Calculated properties

At the r2SCAN meta-GGA level, MnZrS$_3$ (P2$_1$/m) shows a vibrational free energy (50 K) of 39 meV/atom, a vibrational free energy (100 K) of 37 meV/atom, a vibrational free energy (200 K) of 23 meV/atom, a vibrational free energy (298 K) of -1 meV/atom, a vibrational free energy (600 K) of -116 meV/atom and a vibrational free energy (1000 K) of -327 meV/atom.